Computed values

Formula & Space group & System & Method & Result \\
\hline
(0001) Al₄Ir₂Mn surface & R3̄m, No. 166 & slab thickness = 13.4 Å & optB88-vdW & net magnetization 0.45 μB/atom \\
Cd₂MgS₂Se & Cm, No. 8 & - & r²SCAN & Voigt–Reuss–Hill shear modulus 17.55 GPa; E_VRH 47.78 GPa; Poisson's ratio from the Hill-averaged bulk and shear moduli 0.361; aggregate compressional wave velocity VP 4.366 km/s; S-wave velocity of the polycrystalline material 2.033 km/s; Debye characteristic temperature from elastic data 231.3 K \\